Simulation summary

1. polar o-phase (Pca21) HfO2 (111) film with 5 layers of metal ions and vacuum on both sides, polar axis along c, under +1.5% biaxial strain, clean surfaces: one-shot HSE06 on r²SCAN+rVV10 orbitals and geometries (remark: not checked against measurements) relative energy of the identically strained bulk counterpart (unstrained monoclinic P21/c bulk taken as zero) 86.6 meV per cation
2. polar o-phase (Pca21) Hf0.5Zr0.5O2 (111) film with 5 layers of metal ions and vacuum on both sides, polar axis c, Hf and Zr in alternate planes, at +3% biaxial strain, with 1 × (OH⁻ added on the positive face and H⁺ added on the negative face) per 48 Å² cell: one-shot HSE06 on r²SCAN+rVV10 orbitals and geometries (remark: not checked against measurements) relative energy of the identically strained bulk counterpart (unstrained monoclinic P21/c bulk taken as zero) 123.8 meV per cation